Computed values

According to r2SCAN+rVV10, a single In adatom on TiN(111), with a full layer of NH in the places of the next N (remark: an idealized termination) has a d$_{TS}$(ad–N), shortest, lowest-barrier hop of 2.34 Å, a transition-state height above the clean surface's topmost atom, for the lowest-barrier hop of 0.82 Å, a Bader charge at the saddle point of the lowest-barrier hop of 0.60 e and a magnitude of the adatom's Hirshfeld spin moment at the transition state of the lowest-barrier hop of 0.00 μB. According to r2SCAN+rVV10, a single In adatom on bare ZrN(100) (remark: the program warned about an electronic state) has a d$_{TS}$(ad–N), shortest, lowest-barrier hop of 2.89 Å, a transition-state height above the clean surface's topmost atom, for the lowest-barrier hop of 2.37 Å, a Bader charge at the saddle point of the lowest-barrier hop of -0.23 e and a magnitude of the adatom's Hirshfeld spin moment at the transition state of the lowest-barrier hop of 0.00 μB.